First-principles data

According to DFT (r2SCAN), Ca16N34Si17 (F-43m) has a Bader partial charge averaged over Ca sites of 1.53 e, a Bader partial charge averaged over Si sites of 3.15 e and a Bader partial charge averaged over N sites of -2.29 e.
According to DFT (r2SCAN), Na8O18PbSi6 (R-3m) has a Bader partial charge averaged over Na sites of 0.89 e, a Bader partial charge averaged over Pb sites of 2.31 e, a Bader partial charge averaged over Si sites of 3.32 e and a Bader partial charge averaged over O sites of -1.63 e.
At the r2SCAN+U level, FeAsO4 (P6422) shows a Bader partial charge averaged over Fe sites of 1.97 e, a Bader partial charge averaged over As sites of 2.95 e and a Bader partial charge averaged over O sites of -1.23 e.
At the r2SCAN+rVV10 level, C3S8 (P-1) shows a Bader partial charge averaged over C sites of -0.42 e and a Bader partial charge averaged over S sites of 0.16 e.
At the DFT (r2SCAN) level, MgPt5Sb (P4/mmm) shows a Bader partial charge averaged over Mg sites of 1.67 e, a Bader partial charge averaged over Pt sites of -0.52 e and a Bader partial charge averaged over Sb sites of 0.93 e.
At the DFT (r2SCAN) level, Al2Cr4Se9 (P-3c1) shows a Bader partial charge averaged over Al sites of 2.22 e, a Bader partial charge averaged over Cr sites of 1.27 e and a Bader partial charge averaged over Se sites of -1.06 e.
At the r2SCAN+U level, Cl6In2PuTl (P21/c) shows a Bader partial charge averaged over Tl sites of 0.78 e, a Bader partial charge averaged over In sites of 0.81 e, a Bader partial charge averaged over Pu sites of 2.06 e and a Bader partial charge averaged over Cl sites of -0.74 e.
At the DFT (r2SCAN) level, Ga2LiO6Sb (C2/c) shows a Bader partial charge averaged over Li sites of 0.91 e, a Bader partial charge averaged over Ga sites of 1.96 e, a Bader partial charge averaged over Sb sites of 3.11 e and a Bader partial charge averaged over O sites of -1.32 e.
According to r2SCAN+rVV10, B3F3H3N3 (R-3c) has a Bader partial charge averaged over B sites of 2.37 e, a Bader partial charge averaged over N sites of -1.97 e, a Bader partial charge averaged over H sites of 0.46 e and a Bader partial charge averaged over F sites of -0.86 e.
According to DFT (r2SCAN), InMg2Pt3 (Cmmm) has a Bader partial charge averaged over Mg sites of 1.63 e, a Bader partial charge averaged over Pt sites of -1.32 e and a Bader partial charge averaged over In sites of 0.71 e.
At the r2SCAN+U level, FeO8P2Ti (P1) shows a Bader partial charge averaged over Fe sites of 1.59 e, a Bader partial charge averaged over Ti sites of 2.48 e, a Bader partial charge averaged over P sites of 3.90 e and a Bader partial charge averaged over O sites of -1.48 e.
At the DFT (r2SCAN) level, Au5Mg6Pt (Immm) shows a Bader partial charge averaged over Mg sites of 1.62 e, a Bader partial charge averaged over Pt sites of -1.98 e and a Bader partial charge averaged over Au sites of -1.55 e.